Computed values

Q: What does r²SCAN give for In4SiGeS2Te4 (#38) (pressurized to 1 GPa) (remark: doubtful: this method may have relaxed the cell to another structure than the given one)?
A: The volume is 26.5 Å³ per atom.

Task: estimate the r2SCAN+D3(BJ) result for ZnN2F2 (#12).
Answer: volume 13.8 Å³ per atom